With PBEsol ΔSCF on r2SCAN+rVV10 geometries, we obtain for a surface Ru atom (bonded to 10 Ru; 0.7 Å below the surface's top heavy atom; one of 8 alike) of bare Ru(10-10) a Ru 3d5/2 BE (vs. E$_F$, one-point calibration to experiment) of 279.85 eV and a Ru 3d5/2 BE shift from the substrate signal of -0.14 eV.